Calculated properties

Compound  Space group  Theory  Remark  Atomic volume [Å³/atom]
SnHgS2  R-3m  HSE06  doubtful: it relaxed to a cell whose proportions differ from the given one's by over 8%  29
CaMgS2  Cmcm, no. 63  revTPSS  -  22